Calculated properties

bare Co(0001), reaction Ru(tmm)(CO)3 → C7H5O3Ru* + H* (by C-H scission; Ru(tmm)(CO)3 = tricarbonyl(trimethylenemethane)ruthenium) at a full inhibitor layer of bis(dimethylamino)dimethylsilane (bound by SiMe2(NMe2)2 → SiC6H17N2* + ½ H2; 0.7 per nm²), 1.47 nm² cell
functional: r²SCAN+rVV10
QTAIM charge of the reacting Co atom at the transition state: 0.05 e
QTAIM charge of the reacting C atom at the transition state: -0.41 e
QTAIM charge of the reacting H atom at the transition state: -0.10 e